Simulation summary

[HSE06 on r²SCAN geometries] InGaZnO4 (amorphous, low density, 4.75 g/cm³), O atom (bonded to 1 Ga and 2 Zn; 2.43 Å from the defect) at interstitial H (charge +1; as a hydroxyl; nearest metals Ga at 2.6 Å, In at 2.8 Å, Ga at 2.9 Å, Zn at 3.0 Å and Zn at 3.4 Å) (remark: such values missed their lab check; a learned potential made the glass): ¹⁷O quadrupole coupling C_Q (eQV_zz/h) = 3.69 MHz